Calculated properties

| compound | case | method | remark | adsorption energy (negative if bound) [eV] |
|---|---|---|---|---|
| Si0.5Ge0.5(100)-(2×1) with H-capped dimers (one H per dimer atom) and adsorbed SiH3Cl | coverage 0.82 per nm², intact | ωB97M-V//r2SCAN+rVV10 | not checked against measurements; one random arrangement of the alloy | -0.35 |